DFT results

1. Co$_{2}$Ni$_{3}$Be$_{4}$Si$_{2}$ in #71: a learned potential, on a structure that the potential relaxed and DFT didn't volume of the MLFF-optimized structure without DFT optimization 9.77 Å³/atom, formation energy from a machine-learning potential on its own relaxed structure without DFT relaxation -0.401 eV per atom, MLIP energy above competing phases (MLIP-relaxed structure, no DFT relaxation) 88 meV atom⁻¹
2. TaNbAuC in R-3m, (0001) surface: r2SCAN adsorption energy of intact H$_{2}$O (r²SCAN) -0.28 eV
3. SrPt$_{3}$O$_{6}$ in #65: r2SCANh computed energy gap 0.78 eV
4. Ag5Al2O4 in P-3m1, (0001) surface: r2SCAN workfunction 4.44 eV